At the r²SCAN level, NaCaP3O9 (space group P-1) shows a CBM effective mass of 0.53 m₀.

According to r²SCAN+U, KTl2Cu2F7 (space group I4/mmm, #139) has a number of electrons in occupied 3p states per K atom of 6.0, an occupied K 3p band centre relative to the VBM of -11.44 eV, a number of electrons in occupied 6s states per Tl atom of 1.8, an occupied Tl 6s band centre relative to the VBM of -2.71 eV, a number of electrons in occupied 6p states per Tl atom of 0.5 and an occupied Tl 6p band centre relative to the VBM of -3.55 eV.

At the r²SCAN level, PdCu3Al2 (space group C2/m, #12) shows a L* value of 78, a CIELAB a* of 7, a colour coordinate b* of 2 and a CIELAB chroma C* of 7.

According to r²SCAN, Y2AgIn (space group P4/mmm) has an Im ε_inter at ħω = 3 eV of 12 and an Im ε_inter at ħω = 5 eV of 5.2.

At the r²SCAN level, Ir2Zn5 (space group C2/c, #15) shows a resistivity × MFP, worst axis of 31.6 ×10⁻¹⁶ Ω m².

According to r²SCAN + spin-orbit coupling, Y2GeS5 (space group P21/c, #14) has a spin-orbit-induced spin splitting in the valence band of 0.00 meV, a linear-in-k valence-band spin-splitting parameter of 0.00 eV Å, a conduction band spin-splitting energy of 0.00 meV and a conduction-band spin-splitting coefficient α of 0.00 eV Å.

According to r²SCAN, Tb3Zn11 (space group Immm, #71) has an Im ε_inter at ħω = 0.5 eV of 79, an Im ε_inter at ħω = 0.75 eV of 44, an Im ε_inter at ħω = 1 eV of 33, an Im ε_inter at ħω = 1.25 eV of 35, an Im ε_inter at ħω = 1.5 eV of 32 and an Im ε_inter at ħω = 2 eV of 20.

At the r²SCAN+rVV10 level, Cs2K3H5 (space group C2/m) shows an EFG V_zz (Cs) of -1.99 ×10²¹ V/m², an asymmetry parameter of the electric field gradient at Cs of 0.04, an absolute value of the nuclear quadrupole coupling constant of cesium of 0.165 MHz and a position of the highest-frequency peak in the cesium NQR spectrum of 0.035 MHz.

At the r²SCAN level, Na2H2S (space group I4/mmm, #139) shows a ΔE_f of -0.7 eV atom⁻¹.

According to r²SCAN, BaPd2In4 (space group Pnma) has a Ba 5d projected DOS at the Fermi level (states/eV per Ba atom) of 0.43, a Pd 4d projected DOS at the Fermi level (states/eV per Pd atom) of 0.16, an In 5s projected DOS at the Fermi level (states/eV per In atom) of 0.046 and an In 5p projected DOS at the Fermi level (states/eV per In atom) of 0.35.

According to r²SCAN, Sc2Pt3In5 (space group Cmc21, #36) has a resistivity × MFP, worst axis of 50.6 ×10⁻¹⁶ Ω m².

According to r²SCAN shifted to the HSE06 gap, Cu4Zr7S16 (space group R3m, #160) has a long-wavelength refractive index of 3.09, an electronic dielectric constant of 9.54, a refractive index n (λ = 589 nm) of 3.60, a static electronic birefringence of 0.027, a birefringence at 589 nm of 0.090 and an absorption threshold for vertical transitions at α = 1 μm⁻¹ of 1.18 eV.

According to r²SCAN, ScMn2B2 (space group I4/mmm, #139) has a plasma energy of 3.79 eV, a v_F,rms of 3.90 ×10⁵ m/s, a ρ_0 × λ of 13.9 ×10⁻¹⁶ Ω m², a lowest free-carrier plasma energy of 2.32 eV, a largest intraband plasma frequency of 4.34 eV and an electrical resistivity times electron mean free path (ρ·λ) for transport along the best axis of 10.6 ×10⁻¹⁶ Ω m².

According to r²SCAN+rVV10, Ba2InSbO (space group P21/m, #11) has a ΔE_f of -1.6 eV atom⁻¹.

At the r²SCAN+rVV10 level, Hg2SnS2Br2 (space group P21/c, #14) shows a number of electrons in occupied 5d states per Hg atom of 9.9, an occupied Hg 5d band centre relative to the VBM of -6.67 eV, a number of electrons in occupied 5s states per Sn atom of 1.9, an occupied Sn 5s band centre relative to the VBM of -5.00 eV, a number of electrons in occupied 5p states per Sn atom of 1.5 and a number of electrons in occupied 3p states per S atom of 4.8.

At the r²SCAN level, V6PdAs (space group Pm-3, #200) shows an Im ε_inter at ħω = 0.5 eV of 83, an Im ε_inter at ħω = 0.75 eV of 66, an Im ε_inter at ħω = 1 eV of 62, an Im ε_inter at ħω = 1.25 eV of 60, an Im ε_inter at ħω = 1.5 eV of 60 and an Im ε_inter at ħω = 2 eV of 31.